Calculated properties

Crystal & Symmetry & Theory & Energy of formation [eV/atom] \\
\hline
Fe2CoGe & F-43m & DFT-r2SCAN & -0.11 \\
Cr$_2$Ni$_2$AgAu$_3$ & Fmmm, No. 69 & BEEF-vdW & 0.15 \\
CdTiN$_2$ & P3m1, No. 156 & DFT-r2SCAN & -0.75 \\
LaZrC$_2$ & R$\bar{3}$m, No. 166 & DFT-r2SCAN & -0.32 \\